DFT results

At the LDA level, the (100) surface plane of YTiNbIr₂ (I-4m2, no. 119) (6.5 Å slab) shows an electronic density of states near the Fermi level (within about 0.2 eV) of 1.136 states/eV per atom. According to PBEsol, a neutral Se interstitial in La2AsSe (P4/mmm) (32-atom cell, from the pure elements) has a formation energy of 1.09 eV. According to r2SCAN, TaW₃N₄ (Pmm2, no. 25) has an a of 2.875 angstrom, a unit-cell parameter b of 2.883 angstrom and a c-axis length of 9.962 angstrom. According to rVV10, Hf₂Zr₇ (P-62m, no. 189) has an electronic density of states near the Fermi level (within about 0.4 eV) of 1.164 states/eV per atom. According to mBEEF, the (100) surface plane of CaFeC (P4/nmm, no. 129) (12.0 Å slab) has an electron work function of 3.39 eV. At the PBEsol level, Rb₂MgCrH₆ (P-3m1, no. 164) shows a second-order elastic constant C44 of 5.42 GPa, a frequency of the highest optical mode at Γ in the computed cell of 1431 1/cm, an isotropic Poisson ratio (VRH) of 0.251, a longitudinal sound velocity v_l (polycrystalline) of 3.607 km/s, an isotropic aggregate V_S of 2.080 km/s and a Debye temperature from elastic constants of 275.0 K. Measurements on V2O3 (monoclinic) find an ordered moment of 1.2 μB (for V, low-temperature phase). According to r2SCAN, V₂O₃ (R-3, no. 148) (remark: doubtful: it relaxed to a cell whose proportions differ from the given one's by over 8%) has an electronic density of states near the Fermi level (within about 0.2 eV) of 0.366 states/eV per atom, a spin polarization around the Fermi energy of 100 % and a highest spin moment of any atom of 1.813 μ_B. According to PET-OMat-S (machine-learned potential), Ir₅ZnAl₄ (P4/mmm, no. 123) has a G_Hill of 118.0 GPa, a modulus of elasticity (Hill average) of 300.6 GPa, a second-order elastic constant C11 of 376.9 GPa, a second-order elastic constant C12 of 148.1 GPa, a second-order elastic constant C13 of 147.4 GPa and a second-order elastic constant C33 of 359.2 GPa. According to r2SCAN, a neutral vacancy on the strontium sublattice (V_{Sr}) in Sr₂ScSbO₆ (I4/m, no. 87) (supercell size: 30 atoms) has a mean radial displacement of the defect's first coordination shell (positive outward) of 0.065 angstrom and a maximum host-atom displacement of 0.260 angstrom. According to r2SCAN, germanium-site lead (Pb_{Ge}) in spinel Ni₂GeO₄ (1/4 substitution) has an a of 8.343 angstrom, a doped-site bond distance d_avg, averaged over the 4 nearest neighbours of 2.075 angstrom and a volume change per atom of 4.472 %. According to PBEsol, a neutral Fe vacancy (next to 4 Fe and 8 Mn) in Mn5Fe3 (Cmmm) (32-atom cell, Mn-rich) (remark: doubtful: the cells may be in different spin or electronic states, so their differences needn't come from the stated change) has a formation energy of 2.45 eV. At the r2SCAN-L level, Ra₂GeO₄ (I4/mmm, no. 139) shows a calculated band gap of 2.48 eV. According to HSE06, a (10-10)-oriented slab of Mg₅Cu (~9 Å slab cut parallel to {11-20} of the hexagonal parent structure, with Ag occupying the outermost Mg sites) has an electronic density of states near the Fermi level (within about 0.2 eV) of 0.312 states/eV per atom. At the LDA level, zinc-site aluminum (Al_{Zn}) (site 1 of 2) in ordered Mg₀.₅Zn₀.₅Se (Cm, no. 8) (+0.8% biaxial strain in the (10-10) plane (cubic {211}), 1 in 8 substituted) (remark: doubtful) shows a total spin moment m_s of the cell of 0.001 μ_B and a highest spin moment of any atom of 0.000 μ_B. At the DD-RSH-CAM level, a neutral Cl vacancy (site 1 of 3) in CsAlCl4 (Pnma) (24-atom cell) (remark: doubtful) shows a calculated widest gap in the density of states around E_F of 4.552 eV. According to r2SCAN, Pt₄In₇Fe (Fd-3m, no. 227) (distant pair) has a minimum Fe–Fe separation of 5.494 angstrom. According to HSE06, the (100) surface of BaAgSi (Immm) (6.7 Å film) has an electronic density of states near the Fermi level (within about 0.2 eV) of 0.574 states/eV per atom. According to SCAN+rVV10, Pd₇InSb₂As₂ (C2/m, no. 12) (remark: doubtful: it includes the strain energy of another functional's geometry) has a ΔE_f of -0.44 eV per atom. According to HSE06, a neutral vacancy on the aluminum sublattice (V_{Al}) (site 4 of 5) in Sr₂AuAl₇ (P4mm, no. 99) (supercell size: 40 atoms) has an electronic density of states near the Fermi level (within about 0.4 eV) of 0.282 states/eV per atom. In the lab, Ti (P63/mmc) shows a mean surface energy of 1.7 J/m². At the PBEsol level, the (11-20) surface plane of Ti (R-3m, no. 166) (5.8 Å slab) shows an E_surf of 2.05 J m⁻². According to r2SCAN, K2LiHgF6 (Fm-3m) has a ΔE_f of -2.37 eV per atom. At the rev-vdW-DF2 level, the (001) surface plane of AuAg (Pmma, no. 51) (10.0 Å slab) shows an electronic density of states near the Fermi level (within about 0.2 eV) of 0.283 states/eV per atom. According to HSE06, molybdenum-site tungsten (W_{Mo}) (site 3 of 3) in Mo₃Rh₅ (Amm2, no. 38) (1/12 substitution) has a substitutional energy of -0.03 eV. According to optB88-vdW, vanadium-site titanium (Ti_{V}) (site 3 of 3) in HfV₃In₂C₂ (P3m1, no. 156) (1/12 substitution) (remark: doubtful: it includes the strain energy of another functional's geometry) has a substitutional energy of -0.86 eV.